First-principles data

Within r²SCAN+rVV10, SrGa3Ge in No. 107 (wavelength: 633, thickness: 10) is found to have a b* (yellowness/blueness) of -1, a chroma √(a*² + b*²) of 2, a fraction of incident solar radiation absorbed by a flat surface of 37 %, a light transmittance τv of a layer of thickness 10 nm under daylight illumination of 17 %, a spectral bandwidth of optical hyperbolicity of 0.00 eV and an absolute reflectance anisotropy between polarizations at 633 nm of 10 points.